Computed values

- WF6 on Si0.5Ge0.5(100)-(2×1):H, one H on every dimer atom, molecular adsorbate, areal density 0.82 nm⁻²: r2SCAN+rVV10 (remark: the gap nearly closes, so it's sensitive to the cell and method; one random arrangement of the alloy) nearest nonbonded approach of adsorbate F to surface Ge 3.29 angstrom, largest change in W-F bond length on adsorption 0.013 angstrom